With Boltzmann equation in PET-MAD, on a structure that the potential relaxed and DFT didn't, we obtain for LiGaAl2SnAs4 in R3m (temperature: 300) a mean lattice thermal conductivity at 300 K by the Boltzmann equation in a learned potential of 10.64 W/(m K), a lattice thermal conductivity in its best direction at 300 K by the Boltzmann equation in a learned potential of 15.02 W/(m K), a lattice thermal conductivity in its worst direction at 300 K by the Boltzmann equation in a learned potential of 1.88 W/(m K), a ratio of the best direction's lattice thermal conductivity to the worst's at 300 K by the Boltzmann equation in a learned potential of 7.98, a mean lattice thermal conductivity with one isotope of each element at 300 K by the Boltzmann equation in a learned potential of 10.89 W/(m K) and a mean width of the phonons, as a share of their frequency, at 300 K by the Boltzmann equation in a learned potential of 1.05 %.
Calculations on CaCo2O4 in P2/m with DD-r2SCANH yield an excess of the least direct gap over the band gap by DD-r2SCANH of 0.10 eV.
With r2SCAN+rVV10, we obtain for Mg3Cd5Se16 in R-3 (temperature: 600, phases: crystal) a volume of the crystal at 600 K, by ab initio dynamics of 24.24 Å³ per atom.
Calculations on CsBaVO4 in Pnma with r²SCAN yield a formation energy of -2.86 eV/atom.
Calculations on MgCdSb2 in P21/c (temperature: 300) with r2SCAN+rVV10 yield a lattice thermal conductivity along c at 300 K by the Boltzmann equation in r2SCAN of 1.67 W/(m K).
Calculations on ThSiH2 in P3m1 with r²SCAN yield a density of 7.32 g/cm³, an energy above competing phases of 238 meV/atom, a cohesive energy of 4.16 eV/atom and a states at Fermi level of 0.18 per eV per atom.
Calculations on MgGe in Cmcm with r²SCAN yield a root-mean-square Fermi velocity of 8.72 10⁵ m/s, a plasma frequency along a of 2.34 eV, a plasma frequency along b of 2.18 eV and a plasma frequency along c of 5.82 eV.
With r2SCAN+U, we obtain for BeScAlO4 in Pnma (nonmagnetic calculation) a bulk modulus of 210 GPa.
With r²SCAN, we obtain for cubic BP (temperature: 300) a lattice thermal conductivity along c at 300 K by the Boltzmann equation in r2SCAN of 469.38 W/(m K). As measured, BP (F-43m) has a thermal conductivity of 490 W/(m K).
Calculations on Mg4Si6O6N6Te in P-43m with HSE06 yield a calculated least direct gap of 4.49 eV.
With HSE06, we obtain for TaOBr3 in C2/m a calculated band gap of 3.38 eV.
With HSE06, we obtain for LiAl(N3)N in Pmn21 a calculated band gap of 4.03 eV.
Calculations on cubic perovskite NdAlO3 in Pm-3m with r²SCAN yield a formation energy of -3.58 eV/atom. In experiments on NdAlO3 (perovskite, R-3c), the formation enthalpy is -1794.1 kJ/mol, or -3.7189 eV/atom (298 K).
Calculations on a (10-2)-oriented surface of Cs2Te2S in P2_1 with r2SCAN+rVV10 yield a surface energy of 0.27 J/m2.
Calculations on Ag2HgSiS4 in I-4 with r2SCAN+rVV10 yield a density of 5.38 g/cm³, an energy above competing phases of -2 meV/atom and a cohesive energy of 3.44 eV/atom.
Calculations on La4Cu3MoO12 in P2_1/m (temperature: 300) with Boltzmann equation in PET-OMat, on a structure that the potential relaxed and DFT didn't yield a share of the lattice thermal conductivity that is tunnelling between modes at 300 K by the Boltzmann equation in a learned potential of 21.46 %, a share of the heat-carrying phonons' scattering that is by four-phonon collisions at 300 K by the Boltzmann equation in a learned potential of 7.8 %, a free path beyond which half of the heat is carried at 300 K by the Boltzmann equation in a learned potential of 26.3 nm, a lattice thermal conductivity along a at 300 K by the Boltzmann equation in a learned potential of 1.67 W/(m K), a lattice thermal conductivity along b at 300 K by the Boltzmann equation in a learned potential of 2.29 W/(m K) and a lattice thermal conductivity along c at 300 K by the Boltzmann equation in a learned potential of 1.90 W/(m K).
Calculations on the (110) surface of Pt5SeS4 in P42/m with r²SCAN yield a surface energy of 1.21 J/m2.
Calculations on a (11-3)-oriented surface of Ca2AlSbO6 in P2_1/c with r²SCAN yield a surface energy of 1.60 J/m2.
With r2SCAN+rVV10, we obtain for RuAs4 in P2_1/c a bulk modulus of 124 GPa.
Calculations on LiPtSb in P6_3/mmc with r²SCAN yield a bulk modulus of 102 GPa.
Calculations on Ti2Be2C3 in R-3m with r²SCAN yield a resistivity at 300 K of a square wire 8 nm wide in r2SCAN of 33.9 μΩ cm.
With r²SCAN, we obtain for anti-NiAs-type NbN a density of 8.33 g/cm³, an energy above competing phases of 27 meV/atom, a cohesive energy of 6.92 eV/atom and a states at Fermi level of 0.17 per eV per atom. As measured, NbN (NaCl type, Fm-3m) has a cohesive energy of 7.405 eV per atom. As measured, NbN (δ, cubic, Fm-3m) has a density of 8.3 g/cm³.
Calculations on MnFeB3 in Cmcm with r²SCAN yield a bulk modulus of 223 GPa.
With Boltzmann equation in PET-MAD, on a structure that the potential relaxed and DFT didn't, we obtain for PdPtS2 in Pmmm (temperature: 300) a mean lattice thermal conductivity at 300 K by the Boltzmann equation in a learned potential of 42.81 W/(m K), a lattice thermal conductivity in its best direction at 300 K by the Boltzmann equation in a learned potential of 54.23 W/(m K), a lattice thermal conductivity in its worst direction at 300 K by the Boltzmann equation in a learned potential of 35.28 W/(m K), a ratio of the best direction's lattice thermal conductivity to the worst's at 300 K by the Boltzmann equation in a learned potential of 1.54, a mean lattice thermal conductivity with one isotope of each element at 300 K by the Boltzmann equation in a learned potential of 45.51 W/(m K) and a mean width of the phonons, as a share of their frequency, at 300 K by the Boltzmann equation in a learned potential of 0.32 %.
Calculations on Ti3NbB3O13 in R3 with r²SCAN yield a shear modulus of 74 GPa and a Young's modulus of 192 GPa.
With HSE06, we obtain for Ag2Bi4O6(CO3) in Fmm2 a calculated least direct gap of 2.21 eV.
Calculations on Sr7Sn2Bi2 in R-3m with HSE06 yield a calculated band gap of 1.13 eV.
With HSE06, we obtain for (B3P4H16)(BF4) in Cm a calculated least direct gap of 6.93 eV.
With a fit to the RPA's screening (on r2SCAN's bands), we obtain for RbBaSb in P6_3/mmc an inverse range of the screening of 1.12 Å⁻¹.
With r2SCAN+rVV10, we obtain for CsLaCd2Te2S2 in R-3m a net magnetic moment of 0.00 μB/atom.
Calculations on a (100)-oriented surface of Mg3VS4 in I4/mmm with r2SCAN+rVV10 yield an ionization energy of 4.23 eV.
Calculations on TlBa2PbO6 in Pmna with r2SCAN+rVV10 yield a spin polarisation of the current, negative for the minority spin of 0.00 %, a root-mean-square Fermi velocity of 3.40 10⁵ m/s, a lowest plasma frequency of any direction of 2.26 eV, a resistivity times mean free path of 32.6 10⁻¹⁶ Ω m², a resistivity times mean free path, along the best axis of 29.5 10⁻¹⁶ Ω m² and a resistivity times mean free path, along the worst axis of 35.8 10⁻¹⁶ Ω m².